{"compound": "InAlO3", "space_group": "C2/m", "method": "rSCAN", "effective mass of electrons [m_0]": 0.29}
{"compound": "SnTiS4", "system": "nanosheet", "method": "HSE06", "calculated bandgap [eV]": 0.84}
{"compound": "Hg4SeTe3", "space_group": "P-43m", "system": "uniaxial [111] strain of -3.6%", "method": "SevenNet-0+D3(BJ) (machine-learned potential)", "remark": "without LO-TO splitting", "top zone-centre optical mode [1/cm]": 163}
{"compound": "AlGaCuFe", "space_group": "P4mm", "system": "at 8 GPa", "method": "PW91", "density of electronic states g(E) within roughly 0.2 eV on either side of the Fermi level [states/eV per atom]": 0.427, "Fermi velocity averaged over the Fermi surface [10⁵ m/s]": 4.475}
{"compound": "ReMo2TaS8", "space_group": "Pmm2", "method": "rev-vdW-DF2", "E_f [eV atom⁻¹]": -0.94}
{"compound": "SnGeSeTe", "system": "nanosheet, -1.6% uniaxial strain along the shortest lattice vector", "method": "HSE06@PBE", "remark": "doubtful", "ionization energy [eV]": 4.03}
{"compound": "CrO3", "space_group": "Ama2", "system": "-1.5% uniaxial strain along [001]", "method": "LDA", "calculated bandgap [eV]": 1.81, "expt.": "unstrained CrO3 (Ama2): band gap = 2.0 eV"}
{"compound": "β-bismuth niobate", "method": "r2SCAN", "static εr": 45.7, "expt.": "BiNbO4 (phase not stated): static permittivity = 43 (ceramic, at microwave frequency, Nb may be partly substituted by V)"}